DFT results

Nb-site Bi (site 1 of 2) in ordered NbW<sub>0.5</sub>Mo<sub>0.5</sub>Se<sub>4</sub> [P3m1] (1 in 8) was studied in r2SCAN, where its N(E) within ~0.4 eV of E<sub>F</sub> equals 0.308 states/eV per atom. Within HSE06, the (100) surface of Nb<sub>6</sub>WPt [I4/mmm] (4.6 Å film) is found to have a computed VBM–CBM gap of 0.00 eV. Zr<sub>2</sub>PtPdGa<sub>2</sub> [P-6m2] was studied in r2SCAN, where its N(E) within ~0.2 eV of E<sub>F</sub> equals 0.575 states/eV per atom. Within SOGGA, ScTiRu<sub>6</sub>B [F-43m] is found to have a N(E) within ~0.4 eV of E<sub>F</sub> of 1.188 states/eV per atom and an enthalpy of mixing ΔH<sub>mix</sub> from the Fm-3m end members Sc<sub>2</sub>Ru<sub>6</sub>B and Ti<sub>2</sub>Ru<sub>6</sub>B of 8.177 meV/atom. Within LDA, the (001) surface of pseudobrookite-type Sc<sub>2</sub>TiO<sub>5</sub> (5.0 Å film) (remark: doubtful: it includes the strain energy of another functional's geometry) is found to have a surface energy σ of 1.69 J m⁻². The (110) surface of RbClF [I4/mmm] (8.4 Å film) was studied in PBEsol, where its ionization potential (IP) equals 6.09 eV. Within PBEsol, O-site F (site 1 of 3) in lithium manganate(V) [Pmn2<sub>1</sub>] (6.25% F) is found to have a net μ<sub>spin</sub> per cell of 9 μ_B and a maximum site-projected spin moment of 2.232 μ_B. Within HSE06, the (100) surface of Hf<sub>2</sub>Co<sub>2</sub>Au [P4/mbm] (3.5 Å film) is found to have a vacuum work function of 4.16 eV. Within N12, a neutral Ag-on-Cr antisite in AgCrTiS<sub>4</sub> [I2<sub>1</sub>2<sub>1</sub>2<sub>1</sub>] (28-atom cell, from the pure elements) (remark: doubtful: it includes the strain energy of another functional's geometry) is found to have a formation energy of 2.47 eV. Within r2SCAN, the (10-10) surface of MgHf<sub>2</sub>Ni<sub>4</sub>Al [P-3m1] (3.6 Å film) is found to have a surface energy σ of 2.56 J m⁻². Within PET-OMat-S (machine-learned potential), a neutral Si-on-Pt antisite in PtNi<sub>2</sub>Si<sub>3</sub> [R3m] (24-atom cell, from the pure elements) is found to have a formation energy of 0.65 eV. A neutral Rh-on-Pt antisite (4-fold site) in Ca2RhPt3Sn4 [P-4m2] (30-atom cell, from the pure elements) was studied in rev-vdW-DF2 (remark: doubtful: it includes the strain energy of another functional's geometry), where its formation energy equals 0.06 eV. Within PBEsol, BaPd<sub>2</sub>Ga [Pmmn] is found to have a lowest ω<sub>opt</sub>(Γ) (< 0 if imaginary) of 54.27 cm⁻¹. S substituting for O in CuAuO2 [P63/mmc] (1 in 16) was studied in r2SCAN, where its N(E) within ~0.4 eV of E<sub>F</sub> equals 0.376 states/eV per atom, its spin polarization near the Fermi level equals -7.97 %, its net μ<sub>spin</sub> per cell equals 12.91 μ_B and its maximum site-projected spin moment equals 0.902 μ_B. Within r2SCAN+rVV10, Co-site Ir (next to 3 Ga and 6 Zr) in Zr<sub>3</sub>Co<sub>2</sub>Ga<sub>4</sub> [P-6] (1 in 6) is found to have an energy of substitution of -1.11 eV. CaSc<sub>4</sub>Ga<sub>5</sub> [P4/mmm] was studied in PBEsol, where its N(E) within ~0.4 eV of E<sub>F</sub> equals 0.556 states/eV per atom. Within r2SCAN, the (110) surface of Ti<sub>3</sub>TaRu<sub>2</sub> [P4/mmm] (8.6 Å film) is found to have a surface energy σ of 2.50 J m⁻². A neutral vacancy on the In sublattice (site 1 of 6) in In<sub>6</sub>NPAs<sub>4</sub> [Pm] (24-atom cell) was studied in HISS (remark: doubtful), where its net μ<sub>spin</sub> per cell equals 1 μ_B. Ag<sub>5</sub>SnSe<sub>6</sub> [C2/m] was studied in PBEsol, where its E<sub>form</sub> equals -0.13 eV per atom. In<sub>3</sub>GaAl<sub>2</sub>As<sub>6</sub> [Cm] was studied in HSE06, where its computed max. energy gap near E<sub>F</sub> equals 1.155 eV and its computed gap between the highest occupied and lowest unoccupied levels equals 1.155 eV. Ge-site In in ordered Sn<sub>0.4</sub>Ge<sub>0.2</sub>Si<sub>0.4</sub> [P-1] (1 in 6) was studied in mBJ (remark: doubtful: the k-points may have missed a band edge, or a crossing of bands), where its computed max. energy gap near E<sub>F</sub> equals 0.308 eV. The (001) surface of LaAgCu [C2/m] (11.5 Å film) was studied in r2SCAN+SOC (remark: doubtful: it includes the strain energy of another functional's geometry), where its surface energy σ equals 0.95 J m⁻². Within LAK, the (11-20) surface of NaInSe<sub>2</sub> [R-3m] (6.0 Å film) is found to have an ionization potential (IP) of 4.99 eV. The (11-20) surface of InAl2P2Sb [P3m1] (4.1 Å film) was studied in LDA, where its ionization potential (IP) equals 5.70 eV. Be2Zn4TeSe5 [Cm] was studied in PBEsol (remark: doubtful), where its mean clamped-ion dielectric constant equals 7.245 and its directionally averaged long-wavelength refractive index equals 2.692. Hf3TaRu2 [P4/mmm] was studied in vdW-DF-cx, where its N(E) within ~0.4 eV of E<sub>F</sub> equals 0.650 states/eV per atom. The (11-20) surface of CaZrP2 [R3m] (9.4 Å film) was studied in HSE06 (remark: doubtful: it includes the strain energy of another functional's geometry), where its surface energy σ equals 1.18 J m⁻². Within r2SCAN+D3(BJ)-ATM, the (001) surface of Cs<sub>4</sub>RuO<sub>4</sub> [I4/m] (11.8 Å film) (remark: not the ground state) is found to have an EA of 1.47 eV. Within HSE06, La<sub>4</sub>Ag<sub>2</sub>As<sub>4</sub>SO [Cm] is found to have an E<sub>form</sub> of -1.59 eV per atom. Within MGGAC, the (001) surface of Rb<sub>2</sub>MoO<sub>2</sub>S<sub>2</sub> [C2/c] (4.2 Å film) is found to have a computed minimum direct energy gap of 3.232 eV. A neutral vacancy on the N sublattice (site 1 of 2) in Al<sub>5</sub>N<sub>4</sub>As [Cm] (30-atom cell, from the pure elements) was studied in HSE06 (remark: doubtful: it includes the strain energy of another functional's geometry), where its formation energy equals 4.19 eV. Sn<sub>5</sub>Se<sub>6</sub> [C2/m] was studied in PET-OMAD-S (machine-learned potential), where its E<sub>form</sub> equals -0.42 eV per atom.